First-principles data

crystal, symmetry, functional, result
GeIrS3, "P21/m, No. 11", r2SCAN+rVV10, wavelength of the dip in R(λ) 440 nm; dip reflectivity R_dip 35 %
sodium silver oxide Na5AgO4, "C2/m, No. 12", r2SCAN meta-GGA, mean Na Bader volume 9.4 Å³; mean Ag Bader volume 23.6 Å³; mean O Bader volume 18.8 Å³
hafnium titanium selenide HfTi2Se, "Cmcm, No. 63", r2SCAN meta-GGA, real part of the relative permittivity at 633 nm 2.3; ε″(633 nm) 22
Ba-Au-In-Ga compound BaAu4In2Ga, "R-3m, No. 166", r2SCAN meta-GGA, volume-normalised absorption cross-section of a small spherical particle in water over 400–700 nm 12 μm²/μm³; volume-normalised absorption cross-section of a small spherical particle in water over 700–1350 nm 3.2 μm²/μm³
barium praseodymium indium oxide BaPr2In2O7, "P42/mnm, No. 136", r2SCAN meta-GGA, number of electrons in occupied 5p states per Ba atom 5.9; Ba 5p-band center vs. VBM (occupied states) -10.99 eV; number of electrons in occupied 5d states per Pr atom 1.2; Pr 5d-band center vs. VBM (occupied states) -2.17 eV; number of electrons in occupied 5s states per In atom 0.5; In 5s-band center vs. VBM (occupied states) -4.94 eV
RbAg3Ca4F12, Im-3, r2SCAN meta-GGA, density-of-states mass of conduction electrons 0.64 m_e; Nc at room temperature 1.3e+19 cm^-3; CB1–CB2 separation 2.29 eV; effective hole mass for density of states calculations 45 m_e; effective density of states at the valence band edge at room temperature 7.6e+21 cm^-3; splitting of the top two valence bands 0.00 eV
La3PuO4Cl4, "Pmm2, No. 25", r2SCAN meta-GGA, electron effective mass m* 11.00 m_e
Ca2IrZn3Ge4, P-4m2, r2SCAN meta-GGA, mean atoms-in-molecules (AIM) charge on Ca 1.41 e; mean atoms-in-molecules (AIM) charge on Ir -1.11 e; mean atoms-in-molecules (AIM) charge on Zn 0.03 e; mean atoms-in-molecules (AIM) charge on Ge -0.45 e